Computed values

1. TiHfSi₂O₈ (I4̄m2): PET-OMAD-S (machine-learned potential) mean atomic volume 10 Å3/atom